amorphous SiO$_2$ with 4.1 OH/nm², HfCl4 adsorbed on a full inhibitor layer of benzotriazole (bound by benzotriazole + OH* → C6H4N3* + H2O; 2.1 per nm²), 1.45 nm² cell by rev-vdW-DF2//r²SCAN+rVV10 (remark: not checked against measurements; one patch of a glass that a learned potential made; the slab has a lower form) => adsorption energy for molecular (undissociated) adsorption, negative if favourable -0.91 eV